DFT results

the reaction MoCp(CO)2(NO)* → MoCp(CO)(NO)* + CO* on Mo(110) precovered with 11.4 O per nm² (1.75 nm² cell) was studied in optB88-vdW//rev-vdW-DF2 (remark: this method puts whole depositions too far uphill; the layer rearranges into a higher form than its reference, and a lower one may exist; the layer has a lower arrangement that the search missed), where its reaction energy (each species adsorbed separately) equals -0.55 eV.
Within rev-vdW-DF2, CH2NH2(a) → CH2(a) + NH2(a), TiN(100), N/Ti termination (remark: not checked against measurements) is found to have a reaction energy (each species adsorbed separately) of 0.72 eV.